Simulation summary

DFT (PBEsol) run on (100)-oriented orthorhombic RuB2 surface, thickness t = 14.3 Å finished: surface energy = 2.9 J m-2
PET-MAD-S 1.6 (machine-learned potential) run on Hg1 Pb2 Sr4 [R-3m, No. 166] finished: elastic stiffness constant C44 = 20.78 GPa, VRH Poisson's ratio = 0.200, isotropic aggregate V_P = 2.989 km s⁻¹, transverse acoustic velocity v_T in polycrystalline form = 1.831 km s⁻¹, Debye characteristic temperature from elastic data = 179.4 K
DFT (r2SCAN) run on (110)-oriented Co2 Ni2 Pt1 surface [I4/mmm, No. 139], thickness t = 7.3 Å finished: work function = 4.9 eV
vdW-DF-C09 run on ordered CaAuP0.5Sb0.5 [P3m1, No. 156], Bi substitutional on Sb (Bi_{Sb}), 1-in-9 replacement (remark: doubtful: it includes the strain energy of another functional's geometry) finished: substitution energy E_sub = 0.6 eV